First-principles data

compound & case & theory & remark & result \\
\hline
gaseous TaO(NH2)2 & name: diamidooxotantalum & ωB97M-V//ωB97X-D3(BJ) & - & Ta 5d share of the extra electron's orbital in the relaxed anion 49 %; Ta 6s share of the extra electron's orbital in the relaxed anion 42 %; share of the extra electron's orbital in the relaxed anion that lies outside the free atoms' occupied shells 6 %; root-mean-square radius of the extra electron's orbital in the relaxed anion 2.1 Å \\
gaseous Ta(NtBu)H2 & name: (tert-butylimido)dihydridotantalum & ωB97M-V//ωB97X-D3(BJ) & a ground state's spin is unsure & Ta 5d share of the extra electron's orbital in the relaxed anion 99 %; root-mean-square radius of the extra electron's orbital in the relaxed anion 1.4 Å \\
gaseous TaCl5(CO) & name: carbonylpentachlorotantalum & ωB97M-V//ωB97X-D3(BJ) & - & Ta 5d share of the extra electron's orbital in the relaxed anion 55 %; Cl 3p share of the extra electron's orbital in the relaxed anion 26 %; C 2p share of the extra electron's orbital in the relaxed anion 7 %; O 2p share of the extra electron's orbital in the relaxed anion 6 %; share of the extra electron's orbital in the relaxed anion that lies outside the free atoms' occupied shells 7 %; root-mean-square radius of the extra electron's orbital in the relaxed anion 1.9 Å \\
gaseous Ta(NEt)Br3 & name: tribromo(ethylimido)tantalum & ωB97M-V//ωB97X-D3(BJ) & - & Ta 5d share of the extra electron's orbital in the relaxed anion 70 %; Br 4p share of the extra electron's orbital in the relaxed anion 19 %; share of the extra electron's orbital in the relaxed anion that lies outside the free atoms' occupied shells 6 %; root-mean-square radius of the extra electron's orbital in the relaxed anion 1.8 Å \\
gaseous TaCl4(NMe2) & name: tetrachloro(dimethylamido)tantalum & ωB97M-V//ωB97X-D3(BJ) & - & Ta 5d share of the extra electron's orbital in the relaxed anion 74 %; Cl 3p share of the extra electron's orbital in the relaxed anion 17 %; share of the extra electron's orbital in the relaxed anion that lies outside the free atoms' occupied shells 7 %; root-mean-square radius of the extra electron's orbital in the relaxed anion 1.7 Å \\
gaseous TaCl4(OSiMe3) & name: tetrachloro(trimethylsiloxo)tantalum & ωB97M-V//ωB97X-D3(BJ) & - & Ta 5d share of the extra electron's orbital in the relaxed anion 69 %; Cl 3p share of the extra electron's orbital in the relaxed anion 24 %; share of the extra electron's orbital in the relaxed anion that lies outside the free atoms' occupied shells 7 %; root-mean-square radius of the extra electron's orbital in the relaxed anion 1.7 Å \\
gaseous TaF2(OH) & name: difluoro(hydroxo)tantalum & ωB97M-V//ωB97X-D3(BJ) & - & Ta 5d share of the extra electron's orbital in the relaxed anion 82 %; Ta 6s share of the extra electron's orbital in the relaxed anion 6 %; share of the extra electron's orbital in the relaxed anion that lies outside the free atoms' occupied shells 5 %; root-mean-square radius of the extra electron's orbital in the relaxed anion 1.5 Å \\
gaseous TaCl4(NHtBu) & name: (tert-butylamido)tetrachlorotantalum & ωB97M-V//ωB97X-D3(BJ) & - & Ta 5d share of the extra electron's orbital in the relaxed anion 73 %; Cl 3p share of the extra electron's orbital in the relaxed anion 16 %; share of the extra electron's orbital in the relaxed anion that lies outside the free atoms' occupied shells 7 %; root-mean-square radius of the extra electron's orbital in the relaxed anion 1.7 Å \\